DFT results

HSE06 on r2SCAN+rVV10 geometries gives an O vacancy at the 180° domain wall on (100) in polar orthorhombic (Pca2₁) Hf0.5Zr0.5O2 (with the tetragonal pattern reversed and the polar layers in register, cations ordered in planes that alternate along c, charge +1, defect at (0.25, 0.75, 0.25) of the non-polar parent's cell, 3-fold O site, one defect per 51 Å² of wall) (remark: not checked against measurements; the wall doesn't stay at some places; the wall slides freely from some places; uncorrected for its images' field, which can attract the wall) a defect binding energy at the domain wall, where positive values favour binding of 0.580 eV.
r2SCAN+rVV10 gives an O vacancy at the 180° domain wall on (100) in polar orthorhombic (Pca2₁) ZrO2 (with the tetragonal pattern reversed and the polar layers in register, charge +2, defect at (0.25, 0.25, 0.25) of the non-polar parent's cell, 4-fold O site, one defect per 51 Å² of wall) (remark: not checked against measurements; the wall slides freely from some places; uncorrected for its images' field, which can attract the wall) a defect binding energy at the domain wall, where positive values favour binding of 0.313 eV.
PBEsol on r2SCAN+rVV10 geometries gives Ta in place of Hf at the 180° domain wall on (100) in polar orthorhombic (Pca21) HfO2 (with the tetragonal pattern kept and the polar layers in register, charge +1, defect at (0, 0, 0) of the non-polar parent's cell, one defect per 51 Å² of wall) (remark: not checked against measurements; the fixed cell favours places midway through a step; uncorrected for its images' field, which can attract the wall) a defect binding energy at the domain wall, where positive values favour binding of 0.061 eV.
LDA on r2SCAN+rVV10 geometries gives Al in place of Zn at the 180° domain wall on (21-30) in wurtzite ZnO (an IDB* with a kink every 2½ cells, whose step moves those kinks, charge +1, one defect per 89 Å² of wall) (remark: not checked against measurements; uncorrected for its images' field, which can attract the wall) a defect binding energy at the domain wall, where positive values favour binding of 0.113 eV and an absolute difference in defect energy between the two domains of 0.001 eV.
LDA on r2SCAN+rVV10 geometries gives Nb replacing a host Ta atom at the 180° domain wall lying in the (11-20) plane of ferroelectric LiTaO3 (R3c) (the Y wall, charge 0, defect at (0.5, 0.5, 0.5) of the non-polar parent's rhombohedral cell, one defect per 81 Å² of wall) (remark: not checked against measurements) a defect binding energy at the domain wall, where positive values favour binding of -0.004 eV and an absolute difference in defect energy between the two domains of 0.001 eV.
r2SCAN on r2SCAN+rVV10 geometries gives germanium substituting for aluminum at the 180-degree domain wall on (10-10) in wurtzite AlN (the zigzag inversion boundary IDB*, charge +1, one defect per 185 Å² of wall) (remark: not checked against measurements; uncorrected for its images' field, which can attract the wall) a defect binding energy at the domain wall, where positive values favour binding of 0.017 eV and an absolute difference in defect energy between the two domains of 0.000 eV.
PBEsol on r2SCAN+rVV10 geometries predicts that scandium substituting for aluminum at the 180-degree domain wall on (11-20) in wurtzite AlN (the armchair inversion boundary, charge 0, one defect per 107 Å² of wall) (remark: not checked against measurements) has a defect binding energy at the domain wall, where positive values favour binding of 0.065 eV and an absolute difference in defect energy between the two domains of 0.000 eV.
r2SCAN+rVV10 gives B in place of Al at the 180° domain wall on (11-20) in wurtzite AlN (the armchair inversion boundary, charge 0, one defect per 107 Å² of wall) (remark: not checked against measurements) a defect binding energy at the domain wall, where positive values favour binding of 0.212 eV and an absolute difference in defect energy between the two domains of 0.000 eV.
HSE06 on r2SCAN+rVV10 geometries predicts that polar orthorhombic Pca2₁ ZrO2 with La on an Zr site paired with a vacant O site at the 180° domain wall on (010) (with the tetragonal pattern reversed and the polar layers in register, which is locally Pbca, charge +1, defect at (0, 0, 0) and (0.25, -0.25, 0.25) of the non-polar parent's cell, 3-fold O site, one defect per 54 Å² of wall) (remark: not checked against measurements; the defect's form is only metastable; uncorrected for its images' field, which can attract the wall) has a defect binding energy at the domain wall, where positive values favour binding of 0.063 eV and an absolute difference in defect energy between the two domains of 0.003 eV.
PBEsol on r2SCAN+rVV10 geometries predicts that N replacing a host O atom at the 180° domain wall lying in the (11-20) plane of ferroelectric LiNbO3 (R3c) (the Y wall, charge -1, defect at (0.875, 0.25, 0.625) of the non-polar parent's rhombohedral cell, one defect per 82 Å² of wall) (remark: not checked against measurements; uncorrected for its images' field, which can attract the wall) has a defect binding energy at the domain wall, where positive values favour binding of 0.075 eV and an absolute difference in defect energy between the two domains of 0.001 eV.
LDA on r2SCAN+rVV10 geometries gives Ag replacing a host Li atom at the 180° domain wall lying in the (11-20) plane of ferroelectric LiNbO3 (R3c) (the Y wall, charge 0, defect at (0.25, 0.25, 0.25) of the non-polar parent's rhombohedral cell, one defect per 82 Å² of wall) (remark: not checked against measurements) a defect binding energy at the domain wall, where positive values favour binding of 0.119 eV and an absolute difference in defect energy between the two domains of 0.004 eV.
r2SCAN on r2SCAN+rVV10 geometries gives an O vacancy at the 180° domain wall on (100) in polar orthorhombic (Pca2₁) HfO2 (with the tetragonal pattern kept and the polar layers in register, charge 0, defect at (0.25, 0.25, 0.25) of the non-polar parent's cell, 4-fold O site, one defect per 51 Å² of wall) (remark: not checked against measurements; the fixed cell favours places midway through a step) a defect binding energy at the domain wall, where positive values favour binding of 0.036 eV.
r2SCAN on r2SCAN+rVV10 geometries predicts that La in place of Hf paired with a vacancy of O at the 180° domain wall on (010) in polar orthorhombic (Pca21) Hf0.5Zr0.5O2 (with the tetragonal pattern reversed and the polar layers in register, which is locally Pbca, cations ordered in planes that alternate along c, charge +1, defect at (0, 0, 0) and (-0.25, -0.25, -0.25) of the non-polar parent's cell, 3-fold O site, one defect per 53 Å² of wall) (remark: not checked against measurements; uncorrected for its images' field, which can attract the wall) has a defect binding energy at the domain wall, where positive values favour binding of -0.020 eV and an absolute difference in defect energy between the two domains of 1.283 eV.
HSE06 on r2SCAN+rVV10 geometries predicts that polar orthorhombic Pca2₁ Hf0.5Zr0.5O2 with Y on an Hf site paired with a vacant O site at the 180° domain wall on (100) (with the tetragonal pattern kept and the polar layers in register, cations ordered in planes that alternate along c, charge +1, defect at (0, 0, 0) and (0.25, -0.25, 0.25) of the non-polar parent's cell, 3-fold O site, one defect per 51 Å² of wall) (remark: not checked against measurements; the defect changes its form as the wall passes; a layer can be half reversed, so the wall's places are only nominal; the wall slides freely from some places; the fixed cell favours places midway through a step; the wall is held partway through a step, so it depends on the defects' spacing; uncorrected for its images' field, which can attract the wall) has a defect binding energy at the domain wall, where positive values favour binding of 0.520 eV.
PBEsol on r2SCAN+rVV10 geometries predicts that a 180° domain wall on (10-10) in wurtzite-type AlN containing an Al vacancy (the zigzag inversion boundary IDB*, charge -3, one defect per 93 Å² of wall) (remark: not checked against measurements; uncorrected for its images' field, which can attract the wall) has a defect binding energy at the domain wall, where positive values favour binding of 0.630 eV and an absolute difference in defect energy between the two domains of 0.000 eV.
PBEsol on r2SCAN+rVV10 geometries gives scandium substituted on the hafnium site at the 180° domain wall on (010) in ferroelectric Pca2_1 HfO2 (with the tetragonal pattern kept and the polar layers in register, charge -1, defect at (0, 0, 0) of the non-polar parent's cell, one defect per 53 Å² of wall) (remark: not checked against measurements; uncorrected for its images' field, which can attract the wall) a defect binding energy at the domain wall, where positive values favour binding of 0.001 eV and an absolute difference in defect energy between the two domains of 0.001 eV.